First-principles data

crystal	symmetry	case	theory	remark	result
A15 Ta3Au	-	+1% biaxial strain in the (001) plane, other dimensions held	TM	-	electronic DOS in a window of about ±0.2 eV centered on the Fermi energy 1.479 states/eV per atom; E_strain 5.459 meV/atom; mean in-plane stress σ_∥ (positive = tensile) 5.093 GPa
tetragonal Sr4ZnAl	P4/mmm, No. 123	on the lattice of Ca4ZnAl	HSE06 hybrid DFT	doubtful	electronic DOS in a window of about ±0.2 eV centered on the Fermi energy 0.447 states/eV per atom
ScMo2B4	Immm	-	r2SCAN meta-GGA	-	electronic DOS in a window of about ±0.2 eV centered on the Fermi energy 0.217 states/eV per atom
tetragonal TaV2Mo5	I4/mmm, No. 139	-	rMS-RPBEl	-	electronic DOS in a window of about ±0.2 eV centered on the Fermi energy 0.543 states/eV per atom